Computed values

DFT (r2SCAN) run on Ir7Ni2Y3 (R-3m) finished: 4d-projected local density of states at the Fermi level per eV per yttrium atom = 0.29, 3d-projected local density of states at the Fermi level per eV per nickel atom = 0.87, 5d-projected local density of states at the Fermi level per eV per iridium atom = 0.96
r2SCAN+U run on V2PuKO8 (C2/m) finished: V_zz(K) = -1.53 ×10²¹ V/m², (V_xx − V_yy)/V_zz at the K site = 0.58, absolute value of eQV_zz/h at the potassium nucleus = 2.23 MHz, max. NQR freq. (K) = 1.18 MHz, V_zz(V) = -2.98 ×10²¹ V/m², (V_xx − V_yy)/V_zz at the V site = 0.80
DFT (r2SCAN) run on Ga2CoMgLa (P4/mmm) finished: number of electrons in occupied 5d states per La atom = 2.6, centre of gravity of the occupied La 5d states with respect to the Fermi energy = -2.14 eV, number of electrons in occupied 4f states per La atom = 0.1, centre of gravity of the occupied La 4f states with respect to the Fermi energy = -1.56 eV, number of electrons in occupied 3d states per Co atom = 8.1, centre of gravity of the occupied Co 3d states with respect to the Fermi energy = -2.14 eV
DFT (r2SCAN) run on SnGaGe2 (I-42d) finished: average volume per atom = 25.8 A^3/atom